DFT results

According to rVV10, TaTe3 (P21/m, #11) has a V/N of 28.7 Å3/atom.
At the DFT-r2SCAN level, AlGaSc3N5 (Imm2, #44) shows a V/N of 10.5 Å3/atom.
At the DFT-PBEsol level, a Br atom occupying a Te lattice site (Br_Te) in USbTe (P4/nmm, #129) (site fraction 1/8) shows a substitution energy of -0.03 eV.
At the MACE-MPA-0 (machine-learned potential) level, MoVTa4 (I4/mmm, #139) shows a G_Hill of 49.30 GPa, a Young's modulus (Voigt–Reuss–Hill average) of 137.5 GPa, a highest Γ-point phonon frequency of the simulation cell of 201.4 1/cm, an alloy formation enthalpy from the P4/mmm parent compounds Ta2Mo and Ta2V of 3.030 meV per atom, a Poisson's ratio (Voigt–Reuss–Hill average) of 0.395 and a speed of sound (longitudinal, polycrystalline) of 4.486 km/s.
At the MACE-MPA-0 (machine-learned potential) level, Ti4Zr2HfSc (Amm2, #38) shows a V/N of 20.0 Å3/atom.
According to PET-MAD-S 1.6 (machine-learned potential), the GaRbPH(11-20) surface (P3m1, #156) (film 3.9 angstroms in thickness) has a surface energy σ of 0.43 J/m^2.
According to DFT-HSE06, MnGeSe4 (P2/m) has a D(E) averaged from about 0.2 eV below to about 0.2 eV above EF of 0.147 states/eV per atom, an electron spin polarization in an energy window around EF of 59.87 % and a largest single-site spin moment (m_max) of 3.613 μ_B.
At the DFT-HSE06 level, Mg4RbAs3 (P4/mmm, #123) shows a V/N of 26.2 Å3/atom.
At the GFN1-xTB (tight binding) level, W2S3 (P21/m, #11) shows a calculated bandgap energy of 0.00 eV.
At the HISS level, In2MnGeO6 (R3, #146) (remark: doubtful) shows a calculated max. energy gap near EF of 2.887 eV.
According to DFT-PBEsol, the Cu2BaSb2Se6(010) surface (P-1, #2) (film 20.4 angstroms in thickness) has a calculated lowest direct bandgap of 0.514 eV.
According to DFT-PBEsol, AlGeO3 (P-31m, #162) (remark: without LO-TO splitting) has a top zone-centre optical mode of 791 1/cm.
At the PET-OMAD-S (machine-learned potential) level, PtIr5Sc6 (Cmmm, #65) shows an enthalpy of formation of -1.03 eV atom⁻¹.
At the DFT-HSE06 level, SnYLa2N (P2/m, #10) shows a D(E) averaged from about 0.4 eV below to about 0.4 eV above EF of 0.574 states/eV per atom.
According to OFR2, Sn substituting for In (site 2 of 3) in Ba2Zn3In4Ga (C222) (1 in 12) has a D(E) averaged from about 0.4 eV below to about 0.4 eV above EF of 0.375 states/eV per atom.
According to DFT-PBEsol, Al2CuCoRu2 (P4/mmm, #123) has a length of lattice vector a of 2.893 Å, a cell length c of 8.856 Å, a mass per unit volume of 8.482 g/cm³, an avg. NN distance rNN of 2.511 Å and a shortest nearest-neighbor distance of 2.474 Å.